{"compound": "Ag2MgGeS4", "space_group": "Pc", "method": "r2SCAN", "shear modulus [GPa]": 16, "Young's modulus [GPa]": 45}
{"compound": "V2CaO5", "space_group": "Pmmn", "method": "r2SCAN+U", "volume [Å³/atom]": 12}
{"compound": "Sc2Mn2S5", "space_group": "C2221", "method": "r2SCAN+rVV10", "formation energy [eV/atom]": -1.7}
{"compound": "Bi4AlIn3", "space_group": "I-42m", "method": "r2SCAN+rVV10", "density [g/cm³]": 6.92, "energy above competing phases [meV/atom]": 8, "cohesive energy [eV/atom]": 2.76, "states at Fermi level [per eV per atom]": 0.01}
{"compound": "BaB5O4", "space_group": "Pmn21", "method": "r2SCAN", "formation energy [eV/atom]": -2.0}
{"compound": "Li7PS2", "space_group": "R-3", "method": "HSE06", "calculated band gap [eV]": 1.6}
{"compound": "TaScF8", "space_group": "P-1", "method": "r2SCAN+rVV10", "formation energy [eV/atom]": -3.8}
{"compound": "Zn3CaS4", "space_group": "Pmn21", "method": "PET-MAD, harmonic, on a structure that the potential relaxed and DFT didn't", "lowest optical phonon at Γ (negative if imaginary) by a learned potential [cm⁻¹]": 48, "highest phonon at Γ without the LO shift by a learned potential [cm⁻¹]": 368, "lowest phonon among the waves that double the cell (negative if imaginary) by a learned potential [cm⁻¹]": 24, "most imaginary phonon (negative, or 0 if there is none) by a learned potential [cm⁻¹]": 0, "top of the phonon spectrum by a learned potential [cm⁻¹]": 379, "mean phonon frequency by a learned potential [cm⁻¹]": 206}
{"compound": "BiAl2Rh2", "space_group": "P21/m", "method": "r2SCAN+rVV10", "formation energy [eV/atom]": -0.9}
{"compound": "FeLiN", "space_group": "Pmn21", "method": "LDA", "density [g/cm³]": 4.76, "energy above competing phases [meV/atom]": -68, "states at Fermi level [per eV per atom]": 0.32}
{"compound": "AlGaCuPN4", "space_group": "I-4", "method": "AFQMC on cohesion (against r2SCAN)", "correction by AFQMC to the cohesive energy [eV per atom]": 0.02}
{"compound": "AgSbTeSe", "space_group": "P3m1", "method": "HSE06", "calculated band gap [eV]": 1.0}
{"compound": "RuSnNi2O6", "space_group": "C2", "method": "r2SCAN+U+rVV10", "formation energy [eV/atom]": -1.3}
{"compound": "NiCoSnS4", "space_group": "P21", "method": "r2SCAN+rVV10", "magnetic moment [μB/atom]": 0.1}
{"compound": "Sc5YN6", "space_group": "C2/m", "system": "(131) slab", "method": "r2SCAN", "surface energy [J/m2]": 1.3}
{"compound": "B4CN4", "space_group": "P3m1", "method": "r2SCAN+rVV10", "formation energy [eV/atom]": -1.2}
{"compound": "Pt3Pr7", "space_group": "P63mc", "method": "r2SCAN", "density [g/cm³]": 8.80, "energy above competing phases [meV/atom]": -11, "states at Fermi level [per eV per atom]": 1.02}
{"compound": "HfB12", "space_group": "Fm-3m", "method": "r2SCAN", "calculated band gap [eV]": 0.0}
{"compound": "MgTiB2O6", "space_group": "R-3", "method": "r2SCAN+U", "volume [Å³/atom]": 9}
{"compound": "Cu2KCl4F", "space_group": "P4/mmm", "method": "r2SCAN", "density [g/cm³]": 3.48, "energy above competing phases [meV/atom]": 115, "cohesive energy [eV/atom]": 3.07, "states at Fermi level [per eV per atom]": 0.18}
{"compound": "HfMg3O5", "space_group": "Pc", "method": "r2SCAN", "magnetic moment [μB/atom]": 0.0}
{"compound": "Pd2Fe4Ba3As6", "space_group": "I4/mmm", "system": "(103) slab", "method": "r2SCAN", "work function [eV]": 4.3}
{"compound": "MoSnBaO6", "space_group": "Pc", "method": "r2SCAN", "density [g/cm³]": 5.32, "energy above competing phases [meV/atom]": 104, "cohesive energy [eV/atom]": 5.47}
{"compound": "SiSe", "space_group": "Pnma", "method": "optB86b-vdW", "density [g/cm³]": 4.27, "states at Fermi level [per eV per atom]": 0.04}